Computed values

Li₂TiO₃ (lithium metatitanate) [C2/m, no. 12], metal: Li, start: crystal
functional: GGA-PBE
reductive stability limit versus lithium metal: 0.54 V
theoretical Li capacity of the first reduction plateau: 122 mAh/g
oxidation potential vs. Li metal: 3.33 V
Li capacity of the first oxidation step: 293 mAh/g
span of the voltage stability range referenced to Li: 2.79 V

strontium osmium technetium oxide Sr₃Os₂Tc₂O₁₂ [Pm, no. 6]
functional: the learned potential PET-MAD, at its own relaxed structure and not DFT's
volume V after geometry optimisation with a machine-learned force field: 12.41 A^3/atom
ML-potential energy of formation for structures optimised with the same potential: -1.977 eV per atom
ΔE_MLIP vs. competing phases (all phases MLIP-relaxed): 51 meV atom⁻¹

beryllium indium aluminum telluride BeInAlTe₄ [I-4, no. 82]
functional: r²SCAN
ρ_calc: 5.09 g cm⁻³
formation energy with respect to competing phases: 9 meV atom⁻¹
cohesive energy of the solid: 3.18 eV per atom

tantalum osmium silicide Ta₂Os₂Si [P-3m1, no. 164]
functional: r²SCAN
net magnetic moment μ: 0.00 μ_B/atom

cesium tantalum nitride CsTaN₂ [I-42d, no. 122]
functional: an optimally tuned hybrid (PBE-based, with a spin-orbit correction)
offset of the lowest direct gap above the band gap, calculated with the optimally tuned hybrid: 0.08 eV

lithium copper silicide LiCuSi [Immm, no. 71]
functional: r²SCAN
formation energy per atom: -0.12 eV per atom

rubidium platinum carbide Rb₂PtC₂ [P-3m1, no. 164]
functional: G0W0 with the Wannier-Mott model (from r²SCAN)
remark: with the Wannier-Mott model standing in for that equation
calculated optical gap E_opt from G_0W_0 plus the Bethe-Salpeter equation: 1.94 eV

NdCrOS [P4/nmm, no. 129], transition: Néel
functional: r²SCAN+U linear response
mean-field Néel temperature T_N from linear-response theory: 1687 K
linear-response Curie–Weiss temperature Θ_CW: -2793 K
width of the magnon spectrum calculated by linear response: 197 meV
magnon velocity from linear response: 60.9 km/s

LuSc2Co [C2/m]
functional: GGA-PBEsol
ρ_calc: 6.57 g cm⁻³
electronic density of states at the Fermi level N(E_F): 1.14 per eV per atom

intermetallic LaFe₃ [P6₃/mmc, no. 194]
functional: GGA-PBE
calculated band gap: 0.00 eV

lithium nickel technetium oxide Li₂Ni₂Tc₂O₇ [C2/m, no. 12]
functional: r²SCAN+U
site magnetic moment (max.): 1.66 Bohr magnetons
saturation magnetisation μ_0M_s: 0.00 T
ferromagnetic stabilization energy relative to the lowest competing magnetic order: -128 meV per magnetic atom

KNb(AsO₄)₂ [Pnma, no. 62]
functional: r²SCAN+rVV10
ρ_calc: 3.92 g cm⁻³
formation energy with respect to competing phases: 13 meV atom⁻¹
cohesive energy of the solid: 5.01 eV per atom

V-phase Sc₂AlSi₂
functional: GGA-PBE
cell volume per atom: 17.5 A^3/atom

sodium magnesium tin selenide Na₂MgSnSe₄ [Pmn2₁, no. 31]
functional: r²SCAN+rVV10
formation energy per atom: -1.02 eV per atom

intermetallic MgCuGa [F-43m, no. 216]
functional: r²SCAN
ρ_calc: 5.03 g cm⁻³
cohesive energy of the solid: 2.90 eV per atom
electronic density of states at the Fermi level N(E_F): 0.38 per eV per atom

TiCl₃ (titanium(III) chloride) [P6₃/m, no. 176]
functional: GGA-PBE
calculated minimum vertical gap between the valence and conduction bands: 0.38 eV

LiCoN [Pnma], double counting: following, kelvin: 600
functional: PBEsol+DMFT at 600 K
relative DMFT spectral weight of the magnetic ions at the poorer gap edge (taken as 0 for no gap or a gap set by a wide band): 0.0 %

GdO (gadolinium monoxide) [Fm-3m, no. 225]
functional: GGA-PBE
site magnetic moment (max.): 6.76 Bohr magnetons
saturation magnetisation μ_0M_s: 0.00 T
absolute value of the spin polarization at E_F: 0.0 %
ferromagnetic stabilization energy relative to the lowest competing magnetic order: -34 meV per magnetic atom

Ta₆C₃S [R-3m, no. 166]
functional: r²SCAN+rVV10
lowest intraband plasma frequency over all polarization directions: 1.29 eV
maximum plasma frequency over all directions: 2.57 eV
root-mean-square band velocity at E_F: 3.06 10⁵ m/s
ρλ figure of merit: 34.0 10⁻¹⁶ Ω m²
best-axis ρλ product: 26.1 10⁻¹⁶ Ω m²
ρλ along the worst axis: 87.6 10⁻¹⁶ Ω m²

ordered Ba₀.₅Ca₀.₅MnGe [P4/nmm, no. 129]
functional: r²SCAN
calculated band gap: 0.00 eV

lithium nickel indium oxide Li₃Ni₂In₃O₈ [F222, no. 22]
functional: r²SCAN+U
cell volume per atom: 10.4 A^3/atom

thallium copper fluoride Tl₂CuF₄ [I4/mmm, no. 139]
functional: r²SCAN+rVV10
cell volume per atom: 16.4 A^3/atom

K2NiHgH6 [Fm-3m]
functional: r²SCAN+rVV10
net magnetic moment μ: 0.00 μ_B/atom

strontium manganese nickel phosphide Sr₃Mn₄Ni₂P₆ [I4/mmm, no. 139]
functional: r²SCAN
ρ_calc: 4.64 g cm⁻³
cohesive energy of the solid: 4.14 eV per atom
electronic density of states at the Fermi level N(E_F): 0.25 per eV per atom